Relaxed structures from a DFT study of Si on C's site near the interface of SiO2 on 4H-SiC(1-100)

They can include metastable forms and reference structures, such as a clean host or a free molecule. Learned potentials proposed many of the starting structures, and made any amorphous part.

A periodic cell (C159H8O138Si225, charge +2), relaxed in HSE06:
530
Lattice="12.3112 10.0772 0 -12.3112 10.0772 0 -0.1149 0.7693 25.09" pbc="T T T"
Si -4.674 5.188 0.194
Si 4.523 5.272 0.186
C -4.54 7.105 0.223
C 7.768 7.06 0.207
C -7.687 7.218 0.166
C 4.618 7.182 0.165
H -9.27 10.039 0.192
H 3.057 10.027 0.185
Si -4.69 15.236 0.175
Si 4.546 15.374 0.18
C 1.509 17.271 0.247
Si 1.482 5.297 0.328
C 1.496 7.189 0.255
Si 1.517 15.39 0.337
Si -1.559 5.178 0.362
C -1.569 7.085 0.396
Si -1.521 15.249 0.427
C -1.551 17.126 0.38
Si -2.615 12.824 0.636
Si 3.001 2.793 1.135
C -3.149 4.558 1.136
Si -9.242 7.771 1.145
Si -6.139 7.771 1.082
Si 3.07 7.758 1.144
Si 6.173 7.77 1.065
Si 6.121 12.774 1.146
Si 3.082 12.873 1.127
C -6.216 14.636 1.089
C -3.159 14.586 1.064
C 6.088 14.666 1.056
Si -3.116 2.705 1.235
Si -0.023 2.657 1.169
C -0.012 4.55 1.183
C 3.037 4.681 1.201
Si -3.101 7.763 1.248
Si -0.014 7.76 1.208
Si 9.217 7.757 1.207
C -9.266 9.639 1.214
C 3.063 9.627 1.208
C 9.199 9.649 1.192
C -6.139 9.679 1.199
C -0.055 9.653 1.221
C 6.181 9.652 1.171
Si -6.299 12.791 1.198
C 0.034 14.632 1.218
C 3.062 14.766 1.196
Si -0.011 17.852 1.195
C -0.069 19.724 1.207
C -3.129 9.688 1.284
Si 0.073 12.765 1.26
C 1.521 2.094 2.043
Si 4.613 10.281 2.034
C -7.789 12.178 2.039
C -1.498 12.15 2.023
C 1.599 12.162 2.044
C 4.581 12.182 2.013
C -1.566 2.085 2.082
Si -10.814 10.279 2.059
Si -7.737 10.279 2.057
Si -1.558 10.271 2.141
Si 1.539 10.27 2.071
Si 7.676 10.268 2.101
Si 10.727 10.266 2.107
C 7.648 12.167 2.075
Si -4.679 10.217 2.161
O -4.933 12.059 2.229
Si -6.194 5.217 2.885
Si -3.126 5.211 2.93
Si 6.099 5.225 2.893
C -6.16 7.123 2.871
C 3.058 7.14 2.929
C 6.152 7.112 2.86
Si -3.131 15.25 2.888
C -3.103 17.155 2.942
C 3.059 17.22 2.928
Si -0.028 5.204 2.96
Si 3.041 5.255 2.965
C -3.103 7.11 2.98
C -0.019 7.109 2.958
Si -0.007 15.297 2.985
Si 3.06 15.334 2.963
C -0.018 17.186 2.951
Si -1.57 2.704 3.844
Si 1.503 2.71 3.829
C -4.663 4.596 3.808
C -1.581 4.594 3.824
C 4.582 4.601 3.817
Si -7.709 7.749 3.803
Si -4.65 7.723 3.838
Si 1.521 7.747 3.842
Si 7.67 7.729 3.812
Si 4.607 7.754 3.795
C -10.811 9.639 3.831
C -7.721 9.641 3.824
C 1.511 9.636 3.834
C 4.604 9.641 3.81
C 7.676 9.617 3.849
Si -7.767 12.795 3.832
Si -1.573 12.787 3.793
Si 1.535 12.788 3.836
Si 4.585 12.788 3.807
Si 7.659 12.783 3.837
C -4.672 14.626 3.766
C -1.584 14.663 3.797
C 4.595 14.679 3.813
Si -1.565 17.804 3.84
Si 1.519 17.83 3.838
C 1.51 4.599 3.85
Si -1.556 7.728 3.859
C -4.655 9.635 3.886
C -1.562 9.622 3.875
C 10.735 9.615 3.856
Si -4.695 12.771 3.882
C 1.526 14.675 3.854
Si -0.035 0.183 4.731
C -0.033 2.08 4.715
Si -9.274 10.262 4.718
Si -6.21 10.257 4.746
Si -0.017 10.263 4.738
Si 3.062 10.261 4.712
Si 6.133 10.261 4.715
Si 9.206 10.257 4.74
C -3.125 12.145 4.659
C -9.28 12.158 4.713
C -6.217 12.152 4.703
C -0.037 12.161 4.685
C 3.057 12.157 4.706
C 6.121 12.155 4.694
C 9.203 12.155 4.721
Si -3.098 10.249 4.751
Si -4.651 5.223 5.596
Si -1.574 5.223 5.607
Si 1.503 5.227 5.628
Si 4.582 5.23 5.596
C -7.714 7.123 5.581
C -4.646 7.12 5.604
C -1.563 7.116 5.62
C 1.513 7.121 5.615
C 4.598 7.123 5.575
C 7.668 7.102 5.578
Si -4.652 15.29 5.585
Si -1.577 15.299 5.591
Si 1.513 15.305 5.63
Si 4.592 15.303 5.594
C -1.565 17.186 5.604
C 1.513 17.198 5.612
Si -0.04 2.705 6.491
Si 3.032 2.706 6.486
C -3.107 4.594 6.484
C -0.044 4.595 6.501
C 3.05 4.596 6.499
Si -6.183 7.74 6.489
Si -3.103 7.74 6.502
Si -0.028 7.741 6.514
Si 3.06 7.742 6.492
Si 6.135 7.741 6.474
C -9.269 9.629 6.486
C -6.188 9.629 6.497
C -3.099 9.632 6.507
C -0.026 9.63 6.501
C 3.05 9.63 6.482
C 6.135 9.627 6.479
C 9.212 9.625 6.502
Si -6.198 12.783 6.48
Si -3.108 12.78 6.479
Si -0.038 12.785 6.472
Si 3.047 12.782 6.479
Si 6.127 12.779 6.464
Si 9.208 12.781 6.497
C -6.192 14.666 6.459
C -3.109 14.663 6.466
C -0.046 14.672 6.487
C 3.056 14.672 6.499
C 6.122 14.667 6.467
Si -3.104 17.814 6.489
Si -0.033 17.817 6.506
Si 3.057 17.818 6.493
C -0.034 19.704 6.498
C -7.731 12.152 7.328
C -4.649 12.154 7.34
C 1.492 12.156 7.345
C 4.591 12.152 7.325
C -1.564 2.085 7.396
C 1.49 2.078 7.36
Si -10.811 10.26 7.383
Si -7.732 10.257 7.369
Si -4.643 10.26 7.379
Si -1.557 10.263 7.399
Si 1.511 10.262 7.38
Si 4.593 10.257 7.358
Si 7.673 10.261 7.373
Si 10.748 10.263 7.399
C -1.568 12.162 7.371
C 7.664 12.154 7.352
C -6.17 7.114 8.248
C 6.144 7.114 8.238
Si -6.19 15.302 8.234
Si 6.121 15.299 8.239
Si -3.104 5.226 8.267
Si -0.052 5.224 8.288
Si 3.05 5.223 8.288
C -3.102 7.12 8.269
C -0.038 7.118 8.29
C 3.061 7.116 8.27
Si -3.105 15.302 8.258
Si -0.053 15.302 8.278
Si 3.054 15.299 8.287
C -3.103 17.193 8.259
C -0.041 17.193 8.283
C 3.06 17.193 8.271
Si 1.481 2.696 9.131
C -4.656 4.593 9.094
C 1.486 4.587 9.148
Si -7.692 7.729 9.148
Si 4.622 7.731 9.143
Si 7.675 7.747 9.148
C -7.72 9.613 9.124
C -4.632 9.632 9.141
C 4.597 9.614 9.117
C 7.681 9.631 9.139
Si -7.723 12.781 9.084
Si -4.648 12.784 9.117
Si 1.483 12.774 9.12
Si 4.593 12.78 9.079
Si 7.663 12.783 9.122
C -4.656 14.669 9.084
C 1.485 14.663 9.14
Si -1.562 2.711 9.188
C -1.586 4.604 9.21
C 4.607 4.593 9.161
Si -4.638 7.746 9.155
Si -1.581 7.747 9.187
Si 1.513 7.742 9.156
C -10.814 9.627 9.155
C -1.555 9.637 9.171
C 1.502 9.628 9.152
C 10.755 9.635 9.172
Si -1.563 12.789 9.175
C -1.587 14.679 9.198
C 4.607 14.669 9.165
Si -1.584 17.823 9.182
Si 1.51 17.818 9.153
C -9.262 12.121 9.906
C -6.202 12.145 9.946
C 3.049 12.122 9.899
C 6.109 12.145 9.95
Si -9.256 10.225 10.011
Si 3.061 10.225 10.006
Si -6.185 10.262 9.992
Si -3.095 10.273 10.042
Si 6.129 10.263 9.989
Si 9.216 10.273 10.044
C -3.116 12.155 10.006
C 9.194 12.155 10.015
C -0.018 2.096 10.105
Si -0.022 10.269 10.082
C -0.019 12.173 10.092
Si -0.027 20.346 10.086
Si -4.665 5.233 10.842
Si -4.665 15.31 10.835
Si 1.479 5.234 10.918
C -7.647 7.111 10.928
C -4.633 7.132 10.931
C 1.517 7.124 10.928
C 4.666 7.112 10.923
C 7.679 7.132 10.927
Si 1.477 15.311 10.911
C 1.515 17.201 10.924
Si 4.647 5.219 10.976
Si -1.597 5.256 11.019
C -1.603 7.15 10.988
Si -1.598 15.333 11.011
Si 4.646 15.295 10.979
C -1.605 17.226 10.984
Si -9.279 12.775 11.605
Si 3.032 12.774 11.598
C 3.033 4.586 11.732
Si -6.245 12.752 11.701
Si 6.066 12.752 11.703
C 3.029 14.662 11.729
C -3.194 4.564 11.777
Si 3.11 7.695 11.768
Si -6.137 7.805 11.828
Si -0.032 7.76 11.805
Si 6.175 7.806 11.825
C -9.239 9.566 11.788
C 3.075 9.567 11.784
C -6.174 9.678 11.752
C -3.092 9.696 11.825
C 6.138 9.678 11.75
C 9.22 9.695 11.829
Si -3.103 12.761 11.781
Si 9.208 12.762 11.788
C -6.105 14.624 11.839
C -3.194 14.639 11.769
C 6.205 14.625 11.846
Si -0.034 17.84 11.8
Si 3.106 17.771 11.77
Si -0.016 2.751 11.923
C -0.048 4.647 11.923
Si -3.14 7.82 11.867
C -0.018 9.625 11.874
Si -0.016 12.828 11.914
C -0.051 14.724 11.916
Si -3.14 17.897 11.868
C -0.021 19.703 11.878
C 1.613 2.05 12.646
Si -7.721 10.279 12.643
Si 4.592 10.279 12.639
C 1.612 12.126 12.64
C -7.798 12.169 12.577
C -4.708 12.199 12.62
C 4.512 12.168 12.573
C 7.601 12.199 12.624
C -1.579 2.086 12.707
Si -10.744 10.221 12.686
Si 1.571 10.221 12.683
Si -4.664 10.333 12.66
Si 7.647 10.334 12.659
C -1.578 12.162 12.699
Si -1.55 10.29 12.779
Si 10.76 10.292 12.788
O -3.619 4.941 13.128
O -3.619 15.021 13.119
O 3.283 6.922 13.217
O 3.274 16.996 13.218
O -0.081 7.099 13.302
O -0.076 17.18 13.297
Si 2.986 5.334 13.438
Si 2.981 15.407 13.436
O -5.926 7.507 13.453
O 6.385 7.508 13.45
O -3.342 7.568 13.494
Si -5.158 14.524 13.502
Si 7.153 14.521 13.51
O -3.345 17.646 13.496
Si 0.078 5.505 13.612
Si 0.075 15.588 13.604
H -1.648 2.476 13.732
H -1.646 12.553 13.723
O 2.122 2.527 13.924
O 2.12 12.603 13.918
O -4.996 12.913 13.856
O 7.311 12.91 13.861
H -7.68 9.828 14.047
H 4.632 9.828 14.044
Si -8.55 12.857 14.112
Si 3.76 12.854 14.108
O 1.562 5.249 14.178
O -10.581 9.716 14.214
O -4.701 9.729 14.172
O 1.734 9.716 14.212
O 7.607 9.732 14.173
O 1.555 15.32 14.175
O 3.998 4.403 14.308
Si -4.654 8.103 14.323
Si 7.654 8.107 14.324
O -1.493 9.819 14.346
O 3.996 14.478 14.304
O 10.82 9.831 14.358
O -5.677 5.12 14.843
O -0.92 5.086 14.807
O -5.688 15.199 14.831
O -0.93 15.19 14.798
O -8.115 12.166 15.478
O 4.199 12.161 15.471
O 2.797 7.742 15.741
Si 1.766 9 15.658
O 2.794 17.822 15.741
Si 1.765 19.081 15.661
O -4.645 7.833 15.916
O 7.654 7.843 15.919
O 0.241 8.523 15.946
Si -1.115 9.416 15.873
Si -1.122 19.501 15.888
O 0.238 18.612 15.957
Si -0.964 4.69 16.375
O -1.271 13.192 16.426
Si -0.962 14.779 16.36
Si -6.203 15.242 16.358
Si 6.113 15.241 16.368
O -1.289 3.108 16.473
O -7.23 6.412 16.451
O 5.079 6.413 16.456
O -2.345 8.704 16.609
O -2.354 18.774 16.607
O -10.018 10.101 16.742
O 2.289 10.095 16.746
O -0.762 10.714 16.745
Si -8.316 7.531 16.822
Si 3.991 7.529 16.828
O 11.523 10.709 16.786
Si -8.102 12.92 16.91
Si 4.21 12.916 16.902
O -6.815 13.867 16.947
O 5.497 13.863 16.947
O 2.967 3.858 17.105
O 0.463 4.934 17.138
O -2.169 5.465 17.099
O -7.677 9.027 17.081
O 4.631 9.025 17.087
O 2.968 13.935 17.08
O 0.466 15.022 17.123
O -2.164 15.536 17.109
O -4.875 5.274 17.237
Si -3.797 8.363 17.227
Si 8.504 8.374 17.231
O -4.869 15.352 17.211
Si -0.596 12.123 17.428
Si -0.605 2.04 17.473
O 0.942 2.431 17.717
Si -8.707 10.155 17.703
Si 3.6 10.152 17.708
O 0.94 12.524 17.72
Si 1.542 3.93 17.837
Si 1.55 14.022 17.82
O -8.113 11.649 17.917
O 4.189 11.649 17.914
Si -3.509 5.543 17.999
O -4.529 9.646 17.957
O 7.781 9.656 17.97
Si -3.515 15.627 17.987
O 3.261 7.113 18.221
O 3.27 17.19 18.215
O -3.637 7.152 18.327
O -3.647 17.231 18.324
O -1.261 2.125 18.94
O -1.29 12.202 18.879
O -3.433 4.382 19.147
O -3.46 14.469 19.142
O -9.104 9.608 19.179
O 3.208 9.607 19.186
O 1.812 4.336 19.378
O 1.84 14.446 19.354
Si -8.967 8.033 19.544
Si -4.304 10.217 19.486
Si 8.009 10.228 19.503
Si 3.336 8.03 19.553
O -2.737 9.8 19.644
O 9.575 9.804 19.653
O -4.44 11.878 19.765
O 7.886 11.887 19.797
O -7.499 7.784 20.162
O 4.808 7.771 20.165
Si -3.771 13.337 20.28
Si 8.561 13.354 20.316
O -0.632 8.181 20.389
O -0.608 18.262 20.373
Si -1.032 2.172 20.538
O 2.075 7.649 20.468
O -5.31 9.343 20.466
O 6.997 9.337 20.473
Si -1.028 12.254 20.466
O 2.093 17.716 20.462
Si -1.645 9.408 20.758
Si 1.219 14.44 20.838
Si -1.646 19.465 20.76
Si 1.207 4.345 20.87
O 0.205 13.181 20.939
O 0.198 3.094 21.024
O -0.776 10.756 21.037
O -2.408 12.881 21.038
O -2.403 2.819 21.093
O 0.406 5.752 21.063
Si 0.612 7.359 21.073
Si -6.205 8.097 21.062
Si 6.104 8.089 21.065
O 11.511 10.735 21.082
O 0.41 15.837 21.056
Si 0.63 17.447 21.067
O -5.371 6.717 21.257
O 6.958 6.709 21.258
O -4.523 14.255 21.443
O 7.816 14.308 21.447
O 2.432 4.149 21.955
O 9.674 8.934 21.952
O -2.62 9.07 22
O 2.415 14.232 21.954
Si -4.497 5.694 22.17
Si -4.532 15.721 22.163
O -3.078 6.512 22.395
O -3.072 16.45 22.438
O 5.483 8.349 22.534
O -6.813 8.394 22.53
O 0.628 7.893 22.592
O 0.665 17.974 22.587
Si -2.949 7.977 23.104
Si -2.942 17.952 23.087
O -9.355 9.029 23.153
O 2.932 9 23.154
Si 2.74 4.507 23.498
Si 2.746 14.596 23.493
Si 4.479 8.937 23.623
Si -7.816 8.965 23.626
O -4.991 5.509 23.721
Si 1.406 8.785 23.659
O -11.545 10.312 23.704
O 0.724 10.3 23.689
Si -1.333 13.849 23.726
O -5.037 15.516 23.714
Si 1.424 18.89 23.653
O 4.1 5.404 23.775
O -7.294 10.531 23.77
O 4.974 10.495 23.762
O 4.071 15.535 23.76
O 1.467 5.426 23.925
O 8.001 8.23 23.927
O 10.496 10.938 23.915
O 7.654 10.976 23.879
O 1.432 15.464 23.947
H -1.612 5.572 24.031
O -4.322 8.322 23.956
O -4.61 11.145 23.952
O -1.839 11.209 24.028
H -1.351 15.661 24.031
O -1.683 8.23 24.102
O -1.657 18.157 24.06
Si -0.328 1.045 24.579
O 2.865 3.265 24.584
Si -0.306 11.099 24.618
Si -6.114 11.221 24.607
Si 6.182 11.197 24.569
Si 9.075 11.287 24.618
O 2.885 13.353 24.572
O -0.015 12.811 24.748
O -0.095 2.661 24.783
Si -3.271 11.453 24.822
O 5.972 12.805 24.761
O 9.09 12.906 24.829
O -6.267 12.836 24.851
